r²SCAN+rVV10 gives the Vac_{Sr}^{0} defect in tetragonal SrSi2 (Sr-rich case, periodic cell with 30 atoms) (remark: doubtful: it includes the strain energy of another functional's geometry) a formation energy of 3.82 eV. GGA-PBE gives the Vac_{Si}^{0} defect in hexagonal diamond Si (36-atom simulation cell, with respect to the elemental phases) (remark: doubtful: it includes the strain energy of another functional's geometry) a formation energy of 3.44 eV. When Si (Fd-3m) is measured, the vacancy formation energy is 3.6 eV (error 0.2 eV). PET-OMat-S (machine-learned potential) predicts that the Vac_{Ga}^{0} defect (site 2 of 3) in trigonal Ga3Al3P2As4 in #156 (36-atom simulation cell, with respect to the elemental phases) has a formation energy of 3.08 eV. GGA-PBEsol gives the Vac_{Ta}^{0} defect (site 2 of 2) in monoclinic ordered K0.5Li0.5TaO3 in #5 (30-atom simulation cell, with respect to the elemental phases) a formation energy of 16.35 eV. GGA-PBEsol gives the Li_{i}^{0} defect in anatase-type SnO2 in #141 (O-rich case, periodic cell with 30 atoms) (remark: doubtful: it includes the strain energy of another functional's geometry) a formation energy of -2.34 eV. PET-MAD-S 1.6 (machine-learned potential) predicts that the Zr_{Ti}^{0} defect in rhombohedral ordered Zr0.5Ti0.5N in #166 (28-atom simulation cell, with respect to the elemental phases) has a formation energy of 0.10 eV. SevenNet-0 (machine-learned potential) gives the Vac_{P}^{0} defect in trigonal Ga3PAsSb in #156 (24-atom simulation cell, with respect to the elemental phases) a formation energy of 1.45 eV. GGA-PBEsol gives the Vac_{P}^{0} defect in rhombohedral SnP3 (tin phosphide) in #166 (Sn-rich case, periodic cell with 32 atoms) a formation energy of 1.20 eV. r²SCAN gives a neutral Se vacancy (site 3 of 3) in Cu2GeSe3 in Cc (36-atom cell, from the pure elements) a formation energy of 1.72 eV. GGA-PBE gives a neutral O interstitial in Hf2GeSiO8 in I-4m2 (48-atom cell, from the pure elements) (remark: doubtful: it includes the strain energy of another functional's geometry) a formation energy of 2.46 eV. GGA-PBE gives the Ge_{i}^{0} defect in rhombohedral ordered Ge0.375Si0.625 in #160 (Si-rich case, periodic cell with 32 atoms) (remark: doubtful) a formation energy of 3.32 eV. r²SCAN predicts that a neutral O vacancy (next to 2 Ti) in Pb2ZrTiO6 in Amm2 (30-atom cell, from the pure elements) (remark: doubtful: it includes the strain energy of another functional's geometry) has a formation energy of 5.11 eV. PBE+D3(BJ) predicts that the Ga_{i}^{0} defect in GaSb-I (Sb-rich case, periodic cell with 32 atoms) (remark: doubtful: it includes the strain energy of another functional's geometry) has a formation energy of 1.33 eV. GGA-PBE predicts that the Vac_{Nb}^{0} defect (site 1 of 2) in orthorhombic Nb2C (niobium carbide) in #62 (C-rich case, periodic cell with 24 atoms) (remark: doubtful: it includes the strain energy of another functional's geometry) has a formation energy of 3.54 eV. GGA-PBEsol gives the Vac_{Si}^{0} defect in orthorhombic ordered Si0.5Ge0.5 in #44 (Ge-rich case, periodic cell with 32 atoms) a formation energy of 2.70 eV. GGA-PBE predicts that a neutral F interstitial in Ga3AlN4 in P3m1 (32-atom cell, from the pure elements) has a formation energy of 0.69 eV. MACE-MPA-0+D3(BJ) (machine-learned potential) gives the Vac_{I}^{0} defect (site 2 of 2) in trigonal ZnI2O6 in #143 (27-atom simulation cell, with respect to the elemental phases) a formation energy of 6.25 eV. GGA-PBE predicts that the P_{Al}^{0} defect (next to 2 As and 2 P) in monoclinic ordered AlP0.8As0.2 in #8 (30-atom simulation cell, with respect to the elemental phases) (remark: doubtful: it includes the strain energy of another functional's geometry) has a formation energy of 2.79 eV. PET-MAD-S 1.6 (machine-learned potential) predicts that the Vac_{Hf}^{0} defect in trigonal HfZr2N3 (hafnium zirconium nitride) in #164 (24-atom simulation cell, with respect to the elemental phases) has a formation energy of 2.54 eV. GGA-PBEsol gives a neutral In vacancy (site 3 of 3) in In3Ga2AlAs6 in P3m1 (36-atom cell, from the pure elements) (remark: doubtful) a formation energy of 2.76 eV. LAK predicts that the Vac_{N}^{0} defect (site 2 of 2) in orthorhombic Hf5CN4 in #71 (30-atom simulation cell, with respect to the elemental phases) (remark: doubtful: it includes the strain energy of another functional's geometry) has a formation energy of 3.58 eV. DFT-LDA predicts that the Vac_{Al}^{0} defect (4-fold site) in rhombohedral Al2NP in #160 ((0001) biaxial strain ε = -1.5% (indexed on the ordered crystal's axes), 28 atoms per cell, elemental reference states) (remark: doubtful: it includes the strain energy of another functional's geometry) has a formation energy of 1.28 eV. GGA-PBEsol gives the Vac_{Al}^{0} defect (14-fold site) in monoclinic Th-Fe-Al compound ThFe4Al8 in #12 (26-atom simulation cell, with respect to the elemental phases) (remark: doubtful: it relaxed to a cell whose proportions differ from the given one's by over 8%) a formation energy of 2.49 eV. SevenNet-l3i5 (machine-learned potential) gives the In_{Ga}^{0} defect in hexagonal InGaO3 in #194 (30-atom simulation cell, with respect to the elemental phases) a formation energy of 1.08 eV. r²SCAN gives a neutral C vacancy in TaMoCN in P-6m2 (32-atom cell, from the pure elements) a formation energy of 1.39 eV. PBE+D3(BJ) gives a neutral Sn interstitial in TaSnSe4 in P-3m1 (24-atom cell, from the pure elements) a formation energy of 0.72 eV. PET-OMat-S (machine-learned potential) gives the Co_{Hf}^{0} defect in cubic Hf-Co compound HfCo2 in #227 (Hf-rich case, periodic cell with 24 atoms) a formation energy of 1.55 eV. PET-OMAD-S (machine-learned potential) gives the Vac_{Se}^{0} defect (next to 3 W) in trigonal TaWSe2Te2 in #156 (24-atom simulation cell, with respect to the elemental phases) (remark: doubtful: it includes the strain energy of another functional's geometry) a formation energy of 3.77 eV. MACE-MPA-0 (machine-learned potential) predicts that the Vac_{Pt}^{0} defect in orthorhombic Ru-Pt compound Ru3Pt in #44 (Ru-rich case, periodic cell with 36 atoms) has a formation energy of 2.58 eV. r²SCAN+SOC gives a neutral Ti-on-Si antisite (site 2 of 6) in HfZrTi2Si8 in Cm (24-atom cell, from the pure elements) (remark: doubtful: it includes the strain energy of another functional's geometry) a formation energy of -0.26 eV. SevenNet-l3i5 (machine-learned potential) predicts that the Vac_{N}^{0} defect in cubic Zr4CN3 in #221 (32-atom simulation cell, with respect to the elemental phases) has a formation energy of 3.17 eV. GGA-PBEsol predicts that a neutral potassium-on-rubidium antisite defect in cubic RbKTiCl6 in #216 (vs. pure elements, 36 atoms/cell) has a formation energy of 0.13 eV.